Calculations on CuInO3 (space group R3m, rhombohedral) with PBEsol yield a unit-cell parameter a of 3.400 Å, a unit-cell parameter c of 16.96 Å, a ρ of 6.639 g/cm^3, a mean nearest-neighbor separation of 1.940 Å, a shortest In–neighbor distance in the first coordination shell of 2.156 Å and a longest In bond length in the first coordination shell of 2.223 Å.